Calculated properties

Crystal; Space group; Functional; Result; experiment
monoclinic V2Cr2C3; C2/m; PBEsol; "density 6.06 g/cm³; E_compound − E_competing phases 48 meV atom⁻¹; D(EF) 0.67 per eV per atom"; -
orthorhombic Bi2MoO6; Cmce; r²SCAN; "density 8.41 g/cm³; E_compound − E_competing phases 59 meV atom⁻¹; cohesive energy Ec 4.71 eV per atom"; Bi2MoO6 (γ, koechlinite, Pca21): density 8.26 g/cm³ (pycnometry)
orthorhombic CsSmCdSe3; Cmcm; r2SCAN+rVV10; "density 5.50 g/cm³; E_compound − E_competing phases -10 meV atom⁻¹"; density 5.529 g/cm³ (orthorhombic, 153 K, calculated from X-ray cell)
orthorhombic CaSc2S4; Pnma; r2SCAN+rVV10; "density 2.98 g/cm³; E_compound − E_competing phases -12 meV atom⁻¹; cohesive energy Ec 5.58 eV per atom"; -